DFT results

Calculations on the (100) facet of Ta<sub>2</sub>Ga<sub>3</sub> [P4/m, tetragonal] (15.8 Å slab) with r2SCAN meta-GGA yield an electron work function of 3.98 eV. As measured, CdF2 (fluorite, Fm-3m) has an electron affinity of 4 eV (single crystal, photoemission yield). With DFT (PBE), we obtain for the (110) facet of cubic CdF<sub>2</sub> (5.8 Å slab) an electron affinity of 4.53 eV. With DFT (PBEsol), we obtain for Hf<sub>6</sub>Al<sub>2</sub>CN [C2/m, monoclinic] a V/N of 16.7 Å³ per atom. With PBE+D3(BJ), we obtain for MoSeTe [Pm, monoclinic] an E<sub>form</sub> of -0.42 eV per atom.